Calculated properties

| Crystal | System | Method | Remark | Net Ir growth per cycle (100 °C) [atoms/nm²] | Net Ir growth per cycle (200 °C) [atoms/nm²] | Net Ir growth per cycle (300 °C) [atoms/nm²] | Net Ir growth per cycle (400 °C) [atoms/nm²] |
|---|---|---|---|---|---|---|---|
| Ir growth on Ir(111) by thermal ALD with sequential exposures to Ir(hexafluoroacetylacetonate)(CO)2 and HCHO | doses: 10 Pa for 2 s then 100 Pa for 10 s, with 5 s purges, hfac: hexafluoroacetylacetonate | a mean-field microkinetic model on RPBE//rev-vdW-DF2 (worse than guessing on published processes) | this model missed its lab check; the model has no sink for the precursor's carbon, so any that stays limits growth; no growth of Ir; that may be false, as this functional puts deposition too far uphill | 0.00 | 0.00 | 0.00 | 0.00 |